Simulation summary

PBE+D3(BJ) run on monoclinic ordered Hf₀.₅Ti₀.₅I₄ (P2, monoclinic), ε_[100] = +1%, uniaxial (remark: doubtful) finished: electron effective mass m* = 2.18 m_0